First-principles data

freestanding ZnO thin film with (0001) orientation and 3 cation layers derived from the wurtzite structure (P63mc), 2×2 cell, with 2 × (F⁻ added on the positive face and H⁺ added on the negative face) per 36 Å² cell
functional: r2SCAN+rVV10
remark: not checked against measurements
polar displacement at the film center normalized to the bulk value (along the bulk polar direction): 102 %
modulus of the in-plane polar displacement uIP (cations relative to anions, slab centre): 0.008 Å
out-of-plane cation displacement relative to the anions at the slab centre (towards the positive face): 0.636 Å

vacuum-separated HfO2 (110) slab containing 8 cation planes and constructed from the non-centrosymmetric orthorhombic structure (space group Pca2_1), polar axis c, with 3 NH3 taken up on each face per 36 Å² cell
functional: r2SCAN+rVV10
remark: not checked against measurements
polar displacement at the film center normalized to the bulk value (along the bulk polar direction): 95 %
modulus of the in-plane polar displacement uIP (cations relative to anions, slab centre): 0.272 Å
absolute out-of-plane polar displacement of the cations with respect to the anions at mid-film: 0.000 Å

vacuum-separated ZrO2 (111) slab containing 5 cation planes and constructed from the non-centrosymmetric orthorhombic structure (space group Pca2_1), polar axis c, with 3 H2O taken up on each face per 46 Å² cell
functional: r2SCAN+rVV10
remark: not checked against measurements
polar displacement at the film center normalized to the bulk value (along the bulk polar direction): 69 %
modulus of the in-plane polar displacement uIP (cations relative to anions, slab centre): 0.203 Å
out-of-plane cation displacement relative to the anions at the slab centre (towards the positive face): 0.061 Å

vacuum-separated Hf0.5Zr0.5O2 (111) slab containing 4 cation planes and constructed from the non-centrosymmetric orthorhombic structure (space group Pca2_1), polar axis c, Hf and Zr in alternate planes, with 1 × (OH⁻ added on the positive face and H⁺ added on the negative face) per 45 Å² cell
functional: r2SCAN+rVV10
remark: not checked against measurements
polar displacement at the film center normalized to the bulk value (along the bulk polar direction): 107 %
modulus of the in-plane polar displacement uIP (cations relative to anions, slab centre): 0.248 Å
out-of-plane cation displacement relative to the anions at the slab centre (towards the positive face): 0.186 Å